Calculated properties

Calculations on Si(P) (site 2 of 2) in lithium titanium pyrophosphate (LiTiP2O7) (space group P2_1, no. 4) (1 in 8) with DFT (r2SCAN) yield a lattice parameter a of 4.898 Å, a lattice parameter b of 8.159 Å, a c-axis length of 7.028 Å, a mean distance between the dopant and its 4 nearest neighbours of 1.627 Å and a lattice volume change on a per-atom basis of -0.876 %. Calculations on a neutral Ag vacancy in Y5Pd2Ag (space group Fmmm) (32-atom cell) with hybrid DFT (HSE06) yield a density of electronic states g(E) within roughly 0.4 eV on either side of the Fermi level of 0.835 states/eV per atom. With r2SCAN+rVV10, we obtain for Ta2Sn3Se10 (space group P-1, no. 2) a density of electronic states g(E) within roughly 0.4 eV on either side of the Fermi level of 0.229 states/eV per atom. With DFT (r2SCAN), we obtain for Ag(Ti) in B2 TiCo (space group Pm-3m, no. 221) (6.25% Ag) a density of electronic states g(E) within roughly 0.4 eV on either side of the Fermi level of 0.530 states/eV per atom, a spin polarization near EF of 65.06 %, a total magnetization of the cell of 12.49 μB and a max. atomic spin moment ms of 1.395 μB. Calculations on Zr(V) in vanadium aluminum carbide MAX phase (1 in 16) with hybrid DFT (HSE06) yield an energy of substitution of 0.65 eV. With DFT (r2SCAN), we obtain for Sc(Ni)^0 in ScCo2NiC (space group P4/mmm, no. 123) (30-atom cell) a density of electronic states g(E) within roughly 0.4 eV on either side of the Fermi level of 0.526 states/eV per atom. Calculations on MgLaSn2 (space group I-42m, no. 121) with r2SCAN+SOC yield a density of electronic states g(E) within roughly 0.4 eV on either side of the Fermi level of 0.278 states/eV per atom. With DFT (r2SCAN), we obtain for the (100) face of TiRuSi (space group Pnma, no. 62) (9.0 Å film) a WF of 4.75 eV. With DFT (LDA), we obtain for D022 NbAl3 (space group I4/mmm) a density of electronic states g(E) within roughly 0.4 eV on either side of the Fermi level of 0.173 states/eV per atom. Calculations on ZrTiV3Ir (space group R3m, no. 160) with PET-MAD-S 1.6 (machine-learned potential) yield a Hill-averaged shear modulus GH of 52.69 GPa, a Hill Young's modulus EH of 141.7 GPa, an energy of mixing ΔE_mix (reference states: Zr2V3Ir and Ti2V3Ir, both in space group R-3m) of 11.23 meV per atom, a ν_VRH of 0.344, a speed of sound (longitudinal, polycrystalline) of 5.136 km/s and a transverse wave speed cT in a polycrystalline solid of 2.502 km/s. Calculations on ordered Ba2Sn0.5Ge0.5Bi2 (space group Cm, no. 8) with DFT (r2SCAN) yield an average volume per atom of 38.8 Å^3/atom. With HSE03, we obtain for BeHgZn2S4 (space group R3m, no. 160) a computed direct band gap of 1.846 eV. Calculations on a neutral N vacancy in Li14P2N6O3 (space group P-3) (25-atom cell) with PBEsol+D3(BJ) yield a computed widest band gap in the vicinity of the Fermi level of 1.785 eV and a computed energy of the lowest unoccupied state relative to the highest occupied state of 0.203 eV. Calculations on Y8Ti (space group I4/mmm, no. 139) with DFT-PBEsol (remark: without LO-TO splitting) yield an ω_max(Γ) of 143 cm^-1. Calculations on a (100) film of Hf2Co2In (about 7 Å thick (on the ordered crystal's own axes), with Ir for the outermost Co) with hybrid DFT (HSE06) yield a WF of 3.80 eV. With DFT (r2SCAN), we obtain for the (100) surface of HfTiS4 (space group P21) (11.6 Å film) an ionisation energy of 6.30 eV. With DFT-PBEsol, we obtain for In(Sn) (3-fold site) in ordered Sn0.5Ge0.5S0.25Te0.75 (space group R3m, no. 160) (1 in 8) a computed energy of the lowest unoccupied state relative to the highest occupied state of 0.000 eV and a computed widest band gap in the vicinity of the Fermi level of 0.218 eV. With DFT-PBEsol, we obtain for Zn(Ni) (site 1 of 2) in Pt5Ni3 (space group P4/mmm, no. 123) (16.7% Zn) a lattice parameter a of 2.717 Å, a c-axis length of 14.66 Å, a mean distance between the dopant and its 12 nearest neighbours of 2.656 Å and a lattice volume change on a per-atom basis of 0.917 %. With PET-OMat-S (machine-learned potential), we obtain for the (001) face of Zr2Ti2C3 (space group C2/m, no. 12) (5.3 Å film) a surface energy γ of 1.70 J/m^2. With hybrid DFT (HSE06), we obtain for the (110) surface of HoPO4 (space group I41/amd) (9.8 Å film) a max. atomic spin moment ms of 3.941 μB. With TASK, we obtain for Pt(Ti) in TiPdGe (space group P31m, no. 157) (1 in 9) a density of electronic states g(E) within roughly 0.4 eV on either side of the Fermi level of 0.598 states/eV per atom. With DFT (r2SCAN), we obtain for the (010) face of VNiSi (space group Pnma, no. 62) (7.0 Å film) (remark: doubtful) a surface energy γ of 2.57 J/m^2. With hybrid DFT (HSE06), we obtain for Zn substituting for Si (8-fold site) in CaNi4Si6 (space group I-42m) (1 in 18) an energy of substitution of -0.31 eV. Calculations on the (11-20) face of HfTiN (space group P3m1, no. 156) (12.4 Å film) with HSEsol yield a WF of 3.07 eV. Calculations on Sr6TiO8 (space group Fm-3m) with SevenNet-l3i5+D3(BJ) (machine-learned potential) yield a Hill-averaged shear modulus GH of 57.35 GPa, a Hill Young's modulus EH of 142.7 GPa, an elastic stiffness c11 of 179.2 GPa, an elastic stiffness c12 of 50.10 GPa, an elastic stiffness c44 of 53.01 GPa and a ν_VRH of 0.244. Calculations on Al substituting for Ga (site 1 of 2) in ScInGaN3 (space group C2/m) (1 in 4) with hybrid DFT (HSE06) yield a computed widest band gap in the vicinity of the Fermi level of 2.756 eV and a computed energy of the lowest unoccupied state relative to the highest occupied state of 2.756 eV. Calculations on scandium oxyfluoride (ScOF) (space group P4_12_12, no. 92) with DFT (r2SCAN) yield a lattice parameter a of 4.868 Å and a c-axis length of 6.384 Å. With DFT-PBEsol, we obtain for V5Co (space group Cmmm) a lowest ω_opt(Γ) (< 0 if imaginary) of 144.9 cm^-1. With r2SCAN+D3(BJ), we obtain for cubic potassium hexafluorogermanate a computed bandgap of 7.45 eV. With SCAN, we obtain for ScAl2N3 (space group Cm, no. 8) (remark: doubtful: it includes the strain energy of another functional's geometry) a formation enthalpy of -1.69 eV per atom. With r2SCAN+D3(BJ), we obtain for Pd2GeO6 (space group C2/m, no. 12) an average interlayer spacing of 4.384 Å. With DFT (r2SCAN), we obtain for the (10-11) surface of Ta2N (space group P-31m) (13.4 Å film) a density of electronic states g(E) within roughly 0.2 eV on either side of the Fermi level of 0.483 states/eV per atom.